Computed values

- cubic LaHg2Zn (Fm-3m): LDA calculated band gap 0.00 eV